RPA+rSE@PBEsol//r2SCAN+rVV10 run on H2O/α-quartz SiO2(0001), geminal silanol density 9.7 nm⁻², non-dissociative adsorption, θ = 0.70 nm⁻² (remark: the same calculation in CCSD(T)-corrected RPA+rSE missed its lab check) finished: adsorption energy (negative if bound) = -0.47 eV